Computed values

WAl12 (Im-3), r2SCAN lattice parameters and atomic positions by DFT (r2SCAN) -> mean Fermi velocity 6.26 ×10⁵ m/s